Simulation summary

| compound | space group | functional | reflectance (450 nm) [%] | reflectance (550 nm) [%] | reflectance (633 nm) [%] | reflectance (650 nm) [%] |
|---|---|---|---|---|---|---|
| AgHf$_4$Rh | P4/mmm | r²SCAN | 50 | 56 | 51 | 50 |